Task: estimate the r2SCAN meta-GGA result for a neutral missing N atom (site 1 of 3) in La1 N4 Nb1 Sr2 (Pmn2<sub>1</sub>) (32-site supercell).
Answer: net spin moment of the cell 1 μB

Q: What does r²SCAN0 give for Cd3 S1 Te2 (P3m1)?
A: The calculated widest gap near the Fermi level is 1.883 eV and the calculated gap between filled and empty levels is 1.883 eV.